Calculated properties

- Ge$_{5}$C$_{3}$ [Cm]: PBEsol formation energy 0.60 eV/atom
- CsCuO$_{2}$ [Cmcm], Cu-site Zn (Zn$_\text{Cu}$), x_Zn = 12.5%: PBEsol total spin magnetic moment of the cell 1 Bohr magnetons, highest spin magnetic moment among all atomic sites 0.196 Bohr magnetons